Simulation summary

r²SCAN predicts that LaSiP<sub>3</sub> (space group Pna2<sub>1</sub>) has a B<sub>0</sub> of 64 GPa.